Simulation summary

Task: estimate the SCAN result for NbV₂MoSe₆ (R3, #146) (remark: doubtful: it includes the strain energy of another functional's geometry).
Answer: formation energy from the elements -0.7 eV/atom

Q: What does PBE+D3(BJ) give for hexagonal close-packed zinc (ε_[0001] = +1%, uniaxial)?
A: The N(E) within ~0.2 eV of EF is 0.187 states/eV per atom, the mean Fermi velocity ⟨vF⟩ is 14.98 10⁵ m/s and the uniaxial normal stress (compression negative) is 1.070 GPa.

Task: estimate the PBE+D3(BJ) result for W4Se7Te (P3m1) (-3.6% biaxial strain in the (0001) plane, other dimensions held).
Answer: minimum optical phonon frequency ω_min at the Γ point (imaginary modes negative) 21.36 1/cm

Q: What does MACE-MPA-0+D3(BJ) (machine-learned potential) give for AgNbS₃ (R3c, #161)?
A: The average volume per atom is 20 Å³ per atom.

Q: What does DFT (PBEsol) give for an isolated sheet of Mo₂SeS₃ (+2.4% uniaxial strain along the shortest lattice vector)?
A: The calculated direct band gap is 1.632 eV.

Task: estimate the DFT (r2SCAN) result for Zr₂Mo₅CrN₈ (P2/m, #10) (at 9 gigapascals).
Answer: a 4.939 Å, length of lattice vector b 2.884 Å, cell parameter along the c axis 11.28 Å, ρ 8.538 g cm⁻³, mean distance to the closest neighbouring atom 2.131 Å and d_min(N–first shell) 2.052 Å

Q: What does SCAN give for Sc₃Ga₂N₅ (R3̄m, #166)?
A: The me* is 0.48 m₀.

Task: estimate the DFT (LDA) result for PdPtGe (Amm2, #38).
Answer: N(E) within ~0.2 eV of EF 0.243 states/eV per atom

Task: estimate the DFT (PBE) result for an isolated sheet of Bi₃SbTe₆ (+2.4% uniaxial strain along the shortest lattice vector).
Answer: a 4.494 Å, length of lattice vector b 7.569 Å, mean distance to the closest neighbouring atom 3.084 Å, height difference Δz between the highest and lowest atoms 7.479 Å, d_min(Te–first shell) 2.968 Å and largest Te–ligand distance in the first coordination shell 3.302 Å

Task: estimate the DFT (PBE) result for La₂Fe₂Cd (Pbam, #55).
Answer: magnetization M 0.6 μ_B/atom

Task: estimate the DFT (LDA) result for Cr2OSI2 (Pmm2) (at 3 GPa).
Answer: average volume per atom 20 Å³ per atom

Task: estimate the PET-OMat-S (machine-learned potential) result for Bi2SbS3 (P-3m1).
Answer: single-crystal elastic constant C11 102.1 GPa, single-crystal elastic constant C12 84.79 GPa, single-crystal elastic constant C13 46.85 GPa, single-crystal elastic constant C33 54.35 GPa and single-crystal elastic constant C44 24.43 GPa

Task: estimate the PBE+D3(BJ) result for GeHg2SnO5 (P3m1).
Answer: formation energy from the elements -0.9 eV/atom

Task: estimate the revPBE result for FeCoB₂ (P2₁/m, #11).
Answer: N(E) within ~0.2 eV of EF 0.634 states/eV per atom, spin polarization near EF -67.91 % and maximum site-projected spin moment 1.060 μ_B

Q: What does PET-OMat-S (machine-learned potential) give for AuZn₄Al₅ (Cm, #8) (remark: without LO-TO splitting)?
A: The highest phonon wavenumber at q = 0 (without LO–TO splitting) is 293 1/cm.

Q: What does DFT (PBEsol) give for Ga₃AlAs₄ (Cm, #8)?
A: The ρ is 4.899 g cm⁻³, the mean distance to the closest neighbouring atom is 2.449 Å, the a is 14.86 Å, the length of lattice vector b is 3.994 Å, the cell parameter along the c axis is 6.913 Å and the ∠(a, c) of the conventional cell is 117.7 deg.